Calculations on the gas-phase reaction WF5 + NH3 → WF4(NH2) + HF with transition-state theory on CCSD(T)//ωB97M-V (remark: not checked against measurements; the reactants first form a complex; the barrier from the reactants' complex may be much higher) yield a log10(k_obs/s⁻¹) under pseudo-first-order conditions, 100 Pa co-reactant, 200 °C of 2.8, a log10(k_obs/s⁻¹) under pseudo-first-order conditions, 100 Pa co-reactant, 300 °C of 2.7 and a log10(k_obs/s⁻¹) under pseudo-first-order conditions, 100 Pa co-reactant, 400 °C of 2.6.